Compound	Symmetry	Case	Method	Result
InScBa₃Sb₄	Cc	-	DFT (r2SCAN)	density 5.02 g/cm³; cohesive energy 3.62 eV/atom
BiAgCu	P1̄	spin polarisation off	r²SCAN+rVV10	density 9.87 g/cm³; cohesive energy 3.25 eV/atom; states at Fermi level 0.25 per eV per atom
AlTi₈C₄	I4/m	-	DFT (r2SCAN)	density 4.36 g/cm³; energy above competing phases 34 meV/atom; cohesive energy 6.25 eV/atom; states at Fermi level 0.59 per eV per atom
NiAlGe2	P-3m1	-	DFT (r2SCAN)	density 5.51 g/cm³; energy above competing phases 22 meV/atom; cohesive energy 4.32 eV/atom; states at Fermi level 0.19 per eV per atom
HfN2	I4/mcm	-	DFT (r2SCAN)	density 11.74 g/cm³; energy above competing phases 495 meV/atom; cohesive energy 6.28 eV/atom; states at Fermi level 0.11 per eV per atom
SnLa₃	Cmcm	-	DFT (r2SCAN)	density 6.89 g/cm³; energy above competing phases 15 meV/atom; cohesive energy 4.29 eV/atom; states at Fermi level 1.06 per eV per atom
Cs2IF	R-3m	-	DFT (r2SCAN)	density 4.28 g/cm³; energy above competing phases 81 meV/atom; cohesive energy 3.12 eV/atom
Cu₂Co₅Y₂	R3̄m	-	DFT (r2SCAN)	density 7.62 g/cm³; cohesive energy 4.51 eV/atom; states at Fermi level 0.601 per eV per atom
AuPd₃Ni₂	Pmma	-	DFT (r2SCAN)	density 12.56 g/cm³; energy above competing phases 20 meV/atom; cohesive energy 4.20 eV/atom; states at Fermi level 0.63 per eV per atom
V₃BC₂	Cmcm	-	DFT (r2SCAN)	density 5.76 g/cm³; energy above competing phases 46 meV/atom; cohesive energy 6.57 eV/atom; states at Fermi level 0.46 per eV per atom
V₂IrO₆	C2/m	-	DFT (r2SCAN)	density 7.11 g/cm³; energy above competing phases 31 meV/atom; cohesive energy 5.78 eV/atom; states at Fermi level 0.35 per eV per atom
MnCoF₆	P1̄	-	r²SCAN+U	density 3.99 g/cm³; energy above competing phases 20 meV/atom
Ba₂MnO₆H₆	P2₁/c	-	r²SCAN+U	density 4.35 g/cm³; energy above competing phases -20 meV/atom
Al₅Mn₈V₁₁	C2/m	-	DFT (PBEsol)	density 6.38 g/cm³; energy above competing phases 103 meV/atom; states at Fermi level 0.81 per eV per atom
Cr₅C₂Se	R3̄m	-	DFT (r2SCAN)	density 6.04 g/cm³; energy above competing phases 224 meV/atom; cohesive energy 4.36 eV/atom; states at Fermi level 0.49 per eV per atom
K2SiAs2	Ibam	-	r²SCAN+rVV10	density 2.94 g/cm³; energy above competing phases -87 meV/atom; cohesive energy 3.14 eV/atom